Calculated properties

ordered Y2Te0.75Se0.25 (Amm2) / r2SCAN / volume: 26.7 Å³ per atom
Cs1 Hg1 (P-1) / PBEsol / bulk modulus: 7 GPa